[r²SCAN] Sr3Cu4Ga4 (space group I-43m): nearest-neighbour bond length d(Cu–Ga) = 2.40 Å, nearest-neighbour bond length d(Sr–Ga) = 3.16 Å
[r²SCAN+rVV10] Br11InPb5 (space group C2/m): average volume of lead atoms by Bader partitioning = 25.0 Å3, average volume of indium atoms by Bader partitioning = 35.6 Å3, average volume of bromine atoms by Bader partitioning = 36.3 Å3